DFT results

Formula, Space group, Functional, Remark, Formation energy [eV atom⁻¹]
Zn4Pb3Te7, "Cm, monoclinic", r2SCAN+SOC, doubtful: it includes the strain energy of another functional's geometry, -0.37
Ta2PtS2Se4, "P3m1, trigonal", TM, doubtful: it includes the strain energy of another functional's geometry, -0.50
Co4RuNi, P-6m2, GGA-PBEsol, -, 0.09
SrNi2SiGe, I4mm, GGA-PBEsol, -, -0.58
In8Al2As8BiSb, "Pm, monoclinic", N12, doubtful: it includes the strain energy of another functional's geometry, -0.11
SnNiRhSc, "F-43m, cubic", BEEF-vdW, -, -0.68
L10 FeNi, -, MACE-MPA-0 (machine-learned potential), not the ground state, -0.05
barium aluminum tantalate, "Fm-3m, cubic", r²SCAN, -, -3.34